## Sn2NiCu3Ag2 in #6
BEEF-vdW results
density of electronic states g(E) within roughly 0.4 eV on either side of the Fermi level: 0.364 states/eV per atom

## CoGe2(101) surface in #140, 5.6 Å thin film
HSE06 results
remark: doubtful: it includes the strain energy of another functional's geometry
surface energy per unit area: 1.03 J/m2

## V2Hf2C3(001) surface in #12, 10.0 Å thin film
r2SCAN results
remark: doubtful
WF: 3.92 eV

## Ge7S2Se2Te3 in #8, Sb substitutional on Ge (Sb_Ge) (site 6 of 7), substituted fraction x = 1/28
LDA results
remark: doubtful: it includes the strain energy of another functional's geometry
substitution energy: 0.88 eV

## LaVO4 in I41/a, (001) surface, 8.9 Å film
HISS+SOC results
E_vac − E_CBM: 3.19 eV

## CuKTe in #187, neutral Cu vacancy (V_Cu), 24-atom cell, chemical potentials of the pure elements
r²SCAN+rVV10 results
defect formation energy: -0.03 eV

## purple plague (Al2Au) in #225
AM05 results
density of electronic states g(E) within roughly 0.4 eV on either side of the Fermi level: 0.298 states/eV per atom

## C40 CrSi2 in #180, Be substitutional on Si (Be_Si), substituted fraction x = 1/18
PBEsol results
remark: doubtful: the moment doesn't fit the electron count, so bands are partly filled on this k-mesh
total spin magnetic moment of the cell: 0.530 μ_B
largest local magnetic moment (spin contribution): 0.073 μ_B

## tetragonal MoFeSr2O6(100) surface in #87, 5.5 Å thin film
PBEsol+SOC results
valence band maximum below the vacuum level: 3.02 eV

## BaLaAl2Ge2 in P-3m1
r2SCAN results
V/N: 25.9 Å³/atom

## Ga2In2Sc3N7 in #160
r2SCAN results
ΔE_f: -0.92 eV atom⁻¹

## VN(110) surface in #109, 6.6 Å thin film
HISS results
remark: doubtful: it includes the strain energy of another functional's geometry
surface energy per unit area: 3.33 J/m2

## Ca3YIn12 in P4/mmm, neutral In vacancy (site 2 of 5), 32-atom cell
HSE06 results
density of electronic states g(E) within roughly 0.4 eV on either side of the Fermi level: 0.400 states/eV per atom

## antiperovskite SnSr3O in #221, Te substitutional on Sn (Te_Sn), substituted fraction x = 1/8
HSE06 results
remark: doubtful: differences from other cells or methods may come from unequal k-meshes, smearings or other settings
substitution energy: 0.02 eV

## NaCl-type CeO(001) surface, 9.8 Å thin film
HSE03 results
WF: 2.15 eV

## Heusler ScPd2Sn in Fm-3m
PBEsol results
density of electronic states g(E) within roughly 0.4 eV on either side of the Fermi level: 0.481 states/eV per atom